Simulation summary

[rev-vdW-DF2] reaction Ta(NH2)Cp(CO)2* → Ta(NH2)Cp(CO)* + CO* on N-terminated ε-TaN(10-11) (remark: this method puts whole depositions too far uphill): reaction energy (each species adsorbed separately) = -0.56 eV